First-principles data

DFT (r2SCAN) gives MnTi4Se8 (C2/m) a formation energy of -1.28 eV per atom.
DFT (r2SCAN) gives Na3Mn2PuS6 (C2/m) an absolute value of the spin moment μS at the Mn site (SOC included) of 4.08 μ_B, an absolute value of the spin moment μS at the Pu site (SOC included) of 3.93 μ_B and a total spin moment M_spin with spin–orbit coupling (SOC) of 12.84 μB per formula unit.